Y<sub>3</sub>Ni<sub>2</sub>B<sub>2</sub>N<sub>3</sub> in I4/mmm, tetragonal
functional: r²SCAN
volume-normalised absorption cross-section of a small spherical particle in water over 400–700 nm: 16 μm²/μm³
volume-normalised absorption cross-section of a small spherical particle in water over 700–1350 nm: 14 μm²/μm³